Simulation summary

hexagonal Os (P6_3/mmc), (10-11) surface plane; DFT-r2SCAN; work function 5.29 eV [lab value: Os (P63/mmc): work function = 5.93 eV (Richardson value, thermionic emission)]
cubic TiRh3 (Pm-3m), (221) surface plane; DFT-r2SCAN; work function 4.42 eV
fcc Pb, (311) surface plane; r2SCAN+rVV10; work function 3.86 eV [lab value: Pb (Fm-3m): work function = 4.04 eV (mean of literature values)]
rhombohedral Zr2NiAl3 (R-3m), (12-32) surface plane; DFT-r2SCAN; work function 3.90 eV
tetragonal Sr5Tl3 (I4/mcm), (001) surface plane; DFT-PBEsol; work function 2.91 eV
tetragonal YCuSb2 (P4/nmm), (102) surface plane; DFT-r2SCAN; work function 4.14 eV
tetragonal SrCu4Sn2 (I4/mcm), (110) surface plane; DFT-r2SCAN; work function 2.58 eV
tetragonal TiRu4Al3 (I4/mmm), (100) surface plane; RPBE; work function 4.54 eV
cubic V6GaSn (Pm-3), (210) surface plane; DFT-r2SCAN; work function 4.31 eV
Y4As2O (I4/mmm), (103) surface; r2SCAN+rVV10; work function 3.00 eV
hexagonal CaY2Ga6 (P6/mmm), (11-21) surface plane; DFT-r2SCAN; work function 4.02 eV
orthorhombic Y4CdS2 (Cmcm), (023) surface plane; r2SCAN+rVV10; work function 3.12 eV
Rh2Sn3 (P63/mmc), (10-10) surface; DFT-r2SCAN; work function 4.37 eV
monoclinic Eu2Zn2P3 (C2/m), (001) surface plane; r2SCAN+rVV10; work function 2.76 eV
hexagonal CdHf4N3 (P6_3/mmc), (10-12) surface plane; DFT-r2SCAN; work function 3.26 eV
trigonal HfCu2P2 (P-3m1), (10-11) surface plane; DFT-r2SCAN; work function 4.19 eV